Ti2Fe2Sn in P4/mbm, No. 127 by DFT (r2SCAN) → formation energy -0.14 eV per atom
GdAu5Cd in I-4m2, No. 119 by DFT (r2SCAN) → formation energy -0.47 eV per atom
Li3SF in Pm-3m, No. 221 by DFT (r2SCAN) → formation energy -2.09 eV per atom
CdAl2Te4 in I222, No. 23 by r²SCAN+rVV10 → formation energy -0.48 eV per atom
RaMn(CO3)F2 in P63/m, No. 176 by DFT (r2SCAN) → formation energy -2.63 eV per atom
half-Heusler LuPtSb in F-43m by DFT-PBE → formation energy -1.16 eV per atom
Ni3Zn in P63/mmc, No. 194 by DFT (r2SCAN) → formation energy -0.10 eV per atom
GdI2 in P2/c, No. 13 by r²SCAN+rVV10 → formation energy -1.44 eV per atom
Pb(BF4)(PF6) in P1, No. 1 by r²SCAN+rVV10 → formation energy -2.89 eV per atom
Ta2Ni in Fddd, No. 70 by DFT-PBE → formation energy -0.23 eV per atom
Li4CoO4 in Cmcm, No. 63 by DFT-PBE → formation energy -1.58 eV per atom
Ta2Te3 in C2/m, no spin by r²SCAN+rVV10 → formation energy -0.42 eV per atom